Mo self-diffusion along the Σ5 (210)[001] symmetric tilt grain boundary in bcc Mo by RPBE (remark: the same calculation in r2SCAN missed its lab check; may depend on the cell's width) => migration barrier of the Mo vacancy (along [001]) 0.24 eV, migration barrier of the Mo vacancy (along [1-20]) 1.54 eV, migration barrier of the Mo self-interstitial (along [001]) 0.32 eV, migration barrier of the Mo self-interstitial (along [1-20]) 1.16 eV
Mo self-diffusion along the coincidence interface of Mo(110) with bcc Ta(110), heterointerface cell of 9:8 surface cells at 19.5°, Ta lattice strained to fit by 1.1% and 1.1% by r2SCAN (remark: this method missed its lab check; an idealized interface; metastable, as the host can rebuild around the defect; an atom of the conductor has entered the other material) => migration barrier of the Mo vacancy (along [-111]) 2.76 eV, migration barrier of the Mo vacancy (along [1-12]) 2.76 eV
Mo self-diffusion along the coincidence interface of Mo(110) with N-terminated WC-type TaN(0001), domain-matched at 15:14 surface unit cells, 0.4° twist, TaN carrying strains of 1.4% and -0.7% by RPBE (remark: the same calculation in r2SCAN missed its lab check; an idealized interface) => migration barrier of the Mo vacancy (along [-111]) 2.14 eV, migration barrier of the Mo vacancy (along [1-12]) 1.42 eV
Mo self-diffusion along the coincidence interface of Mo(110) with Ru(0001), heterointerface cell of 15:16 surface cells at 24.7°, Ru lattice strained to fit by 3% and 0.9% by PBEsol (remark: the same calculation in r2SCAN missed its lab check; an idealized interface) => migration barrier of the Mo vacancy (along [-111]) 1.20 eV, migration barrier of the Mo vacancy (along [1-12]) 1.20 eV